{"compound": "H-covered Co(0001) (1 ML, fcc sites)", "system": "butanethiol adsorbed, simulation cell cross-section 0.84 nm²", "method": "r²SCAN+rVV10", "shortest hydrogen–cobalt distance, from the molecule to the surface [angstrom]": 2.94, "sum of the Bader net atomic charges over the adsorbed molecule [e]": -0.01}